First-principles data

| compound | case | method | remark | result |
|---|---|---|---|---|
| clean m-HfO2(001) | Cl atom (bonded to 2 Hf of the surface) of reacted BCl3 (split into BCl2 (on Hf and O) and Cl (on Hf)), 0.95 nm⁻² coverage | r²SCAN on r²SCAN+rVV10 geometries | the surface is metastable, as it has a lower form; other products may be lower | Bader effective charge of chlorine in the ground state -0.67 e; Bader charge of Cl with the core hole (hole charge included) 0.05 e; increase in the adsorbate's Bader electron population with the core hole (an overestimate of the charge transfer) 0.24 |
| amorphous Al2O3 surface at a coverage of 7.2 OH per nm² | Cl atom (in HCl, which has no bond to the surface; bonded to H) of reacted PCl3 (split into Cl2P (on O) and HCl (with H from the slab, with no bond to the surface)), 0.90 nm⁻² coverage | r²SCAN on r²SCAN+rVV10 geometries | one small patch, and a learned potential made the glass; the surface is metastable, as it has a lower form; other products may be lower | Bader effective charge of chlorine in the ground state -0.39 e; Bader charge of Cl with the core hole (hole charge included) 0.22 e; increase in the adsorbate's Bader electron population with the core hole (an overestimate of the charge transfer) 0.09 |
| Si(100)-(2×1), with one H on each dimer atom | Cl atom (in Cl3In; bonded to In; one of 2 alike) of reacted InCl3 (inserted into a surface Si-Si bond), coverage 0.85 per nm² | r²SCAN on r²SCAN+rVV10 geometries | other products may be lower | Bader effective charge of chlorine in the ground state -0.59 e; Bader charge of Cl with the core hole (hole charge included) 0.09 e; increase in the adsorbate's Bader electron population with the core hole (an overestimate of the charge transfer) 0.34 |
| clean Ru(0001) surface | Cl atom (bonded to Mo, and to 2 Ru of the surface; one of 2 alike) of intact adsorbed MoO2Cl2, 0.99 nm⁻² coverage | r²SCAN on r²SCAN+rVV10 geometries | partly dissociated, with a bond stretched by over 18%; at best metastable, as a reacted form is lower | Bader effective charge of chlorine in the ground state -0.55 e; Bader charge of Cl with the core hole (hole charge included) -0.05 e; increase in the adsorbate's Bader electron population with the core hole (an overestimate of the charge transfer) 0.63 |
| amorphous InGaZnO4 surface at a coverage of 6.9 OH per nm² | Cl atom (bonded to B; accepting 2 H bonds from O) of intact adsorbed BCl3, 0.86 nm⁻² coverage | r²SCAN on r²SCAN+rVV10 geometries | one small patch, and a learned potential made the glass; the surface is metastable, as it has a lower form; a bond of the surface opens | Bader effective charge of chlorine in the ground state -0.72 e; Bader charge of Cl with the core hole (hole charge included) 0.01 e; increase in the adsorbate's Bader electron population with the core hole (an overestimate of the charge transfer) 0.18 |
| β-Si3N4(0001) surface with 6.0 NH2 and 6.0 NH groups per nm² | Cl atom (in Cl4Mo; bonded to Mo; one of 4 alike) of the adsorbed product of the step N-H* + MoCl5 → N-MoCl4* + HCl, 0.67 nm⁻² coverage | r²SCAN on r²SCAN+rVV10 geometries | the product may have lower forms | Bader effective charge of chlorine in the ground state -0.58 e; Bader charge of Cl with the core hole (hole charge included) 0.06 e; increase in the adsorbate's Bader electron population with the core hole (an overestimate of the charge transfer) 0.23; initial-state ΔBE(Cl 2p3/2) range across like atoms (max − min) 0.10 eV |
| clean Co(0001) surface | Cl atom (bonded to 3 Co of the surface; one of 3 alike) of reacted Si2Cl6 (split into Cl3Si2 (on Co) and 3 × Cl (on Co)), 1.19 nm⁻² coverage | r²SCAN on r²SCAN+rVV10 geometries | other products may be lower | Bader effective charge of chlorine in the ground state -0.53 e; Bader charge of Cl with the core hole (hole charge included) -0.04 e; increase in the adsorbate's Bader electron population with the core hole (an overestimate of the charge transfer) 0.68; initial-state ΔBE(Cl 2p3/2) range across like atoms (max − min) 0.27 eV |
| bare (010) surface of NiSi (space group Pnma, b < a and b < c) | Cl atom (bonded to Si, and to Ni of the surface) of intact adsorbed SiH3Cl, 0.89 nm⁻² coverage | r²SCAN on r²SCAN+rVV10 geometries | the thin slab distorts; the surface is metastable, as it has a lower form; partly dissociated, with a bond stretched by over 18%; at best metastable, as a reacted form is lower | Bader effective charge of chlorine in the ground state -0.64 e; Bader charge of Cl with the core hole (hole charge included) -0.04 e; increase in the adsorbate's Bader electron population with the core hole (an overestimate of the charge transfer) 0.65 |